First-principles data

Ag5In2 in P-1 by PET-OMat-S (machine-learned potential) => bulk modulus B$_{0}$ 67 GPa
V$_{6}$HfP$_{4}$ in P$\bar{6}$m2, No. 187, on the lattice of HfCr6P4 by MACE-MPA-0 (machine-learned potential) => bulk modulus B$_{0}$ 330 GPa
C$_{26}$H$_{8}$Br$_{2}$F$_{14}$N$_{2}$O$_{4}$ in P$\bar{1}$, No. 2 by HSE06+D3(BJ) => bulk modulus B$_{0}$ 9 GPa
OsBaF$_{6}$ in R$\bar{3}$m, No. 166 by SevenNet-l3i5 (machine-learned potential) => bulk modulus B$_{0}$ 46 GPa
YBaSe$_{2}$Cl in P4/mmm, No. 123 by LDA => bulk modulus B$_{0}$ 54 GPa
ScYCTe in P6$_{3}$mc, No. 186 by PET-OMAD-S (machine-learned potential) => bulk modulus B$_{0}$ 95 GPa
COSe in R3m, No. 160 by HSE06+D3(BJ) => bulk modulus B$_{0}$ 6 GPa
MnCaF$_{6}$ in R$\bar{3}$, No. 148 by PET-OMat-S+D3(BJ) (machine-learned potential) => bulk modulus B$_{0}$ 19 GPa